formula & system & theory & remark & result \\
\hline
amorphous indium-zinc oxide (2:1 In:Zn) & In atom (with a share of the trapped electrons; neighbours O at 2.10, 2.12 and 2.21 Å; nearest metal In at 2.85 Å; 2.49 Å from the defect) at interstitial H (charge -1; as a hydroxyl; nearest metals Zn at 2.4 Å, In at 2.5 Å, Zn at 2.6 Å, In at 2.8 Å and In at 3.1 Å) & LAK on r²SCAN geometries & such values missed their lab check, which had only other elements; a learned potential made the glass; metals trap two of the electrons, and in HSE06 such forms are almost never as stable as charge +1; includes a lasting rearrangement of the glass & quadrupole coupling C_Q of ¹¹⁵In -314 MHz; field-gradient asymmetry η 0.15 \\
amorphous In-Ga-Zn oxide (In:Ga:Zn = 2:1:3) & In atom (bonded to 5 O; to 6 O without the defect; 2.36 Å from the defect) at interstitial H (charge -1; as a hydroxyl; nearest metals Zn at 2.2 Å, In at 2.4 Å, In at 2.6 Å, Zn at 2.7 Å and Zn at 2.8 Å) & r²SCAN & such values missed their lab check, which had only other elements; a learned potential made the glass; it may ionize in a larger cell; metals trap two of the electrons, and in HSE06 such forms are almost never as stable as charge +1 & quadrupole coupling C_Q of ¹¹⁵In -133 MHz; field-gradient asymmetry η 0.75 \\
amorphous In-Ga oxide (In:Ga = 1:2) & In atom (bonded to 5 O at 2.07 to 2.21 Å), defect-free, quenched sample 8 & LAK on r²SCAN geometries & such values missed their lab check, which had only other elements; a learned potential made the glass; the sign means little, as η is near 1 & quadrupole coupling C_Q of ¹¹⁵In -184 MHz \\
amorphous In-Ga-Zn-O (In:Ga:Zn = 1:2:1) & In atom (bonded to 5 O at 2.08 to 2.32 Å), melt-quench model no. 5, without defects & LAK on r²SCAN geometries & such values missed their lab check, which had only other elements; a learned potential made the glass; the sign means little, as η is near 1 & quadrupole coupling C_Q of ¹¹⁵In -188 MHz \\
amorphous In-Zn oxide (In:Zn = 1:2) & In atom (bonded to 5 O; 2.68 Å from the defect) (the higher in coupling of 2 such) at interstitial H (charge -1; as a hydroxyl; nearest metals Zn at 2.5 Å, Zn at 2.6 Å, Zn at 2.6 Å, In at 2.7 Å and In at 2.7 Å) & r²SCAN & such values missed their lab check, which had only other elements; a learned potential made the glass; it may ionize in a larger cell; metals trap two of the electrons, and in HSE06 such forms are almost never as stable as charge +1; includes a lasting rearrangement of the glass & quadrupole coupling C_Q of ¹¹⁵In 471 MHz; field-gradient asymmetry η 0.39 \\
In$_{2}$O$_{3}$ in the amorphous state & In atom (bonded to 5 O; 2.66 Å from the defect) at interstitial H (charge +1; as a hydroxyl; nearest metals In at 2.6 Å, In at 2.6 Å, In at 2.6 Å, In at 2.7 Å and In at 2.8 Å) & LAK on r²SCAN geometries & such values missed their lab check, which had only other elements; a learned potential made the glass; the sign means little, as η is near 1 & quadrupole coupling C_Q of ¹¹⁵In 217 MHz \\
amorphous indium-gallium oxide (3:1 In:Ga) & In atom (bonded to 5 O and 1 H; to 6 O without the defect; 2.01 Å from the defect) at interstitial H (charge -1; as H on metal; nearest metals Ga at 1.7 Å, In at 2.0 Å, Ga at 2.6 Å, In at 3.6 Å and Ga at 3.7 Å) & HSE06 on r²SCAN geometries & such values missed their lab check, which had only other elements; a learned potential made the glass; usually not the lowest form at this charge & quadrupole coupling C_Q of ¹¹⁵In -246 MHz \\
amorphous indium-gallium oxide (2:1 In:Ga) & In atom (bonded to 5 O at 2.04 to 2.21 Å), melt-quench model no. 6, without defects & r²SCAN with semicore states & such values missed their lab check, which had only other elements; a learned potential made the glass & quadrupole coupling C_Q of ¹¹⁵In 262 MHz \\